Computed values

[DFT-r2SCAN] HfZrTi2N4 (Pmmm, No. 47): electronic density of states near the Fermi level (within about 0.2 eV) = 0.406 states/eV per atom
[DFT (LDA)] Bi4NO4Br (C2/m, No. 12): directional harmonic mean hole mass ⟨1/m_h*⟩⁻¹ = 0.838 mₑ
[DFT-PBEsol] Mn6InSnC2 (P4/mmm): enthalpy of formation = -0.08 eV/atom
[MACE-MPA-0 (machine-learned potential)] Pb2TiTaO6 (I4/m, No. 87): enthalpy of formation = -2.35 eV/atom